{"formula": "trigonal Cs₂LaGdS₄", "sg": "P-3m1, No. 164", "xc": "r2SCAN+rVV10 shifted to the HSE06 gap", "direct-transition absorption onset at α = 1 × 10⁴ cm⁻¹ [eV]": 3.51, "calculated onset–gap separation (E_onset − E_gap) [eV]": 0.32, "direct-transition absorption onset at α = 10 × 10⁴ cm⁻¹ [eV]": 3.71, "optical absorption coefficient for vertical transitions at a wavelength of 589 nm [per μm]": 0.00, "maximum theoretical PV efficiency for a 0.5-micrometer-thick absorber (direct absorption only) [%]": 1.3}
{"formula": "rhombohedral ZrNb₇", "sg": "R-3m, No. 166", "xc": "r²SCAN", "N(E_F) [per eV per atom]": 1.56}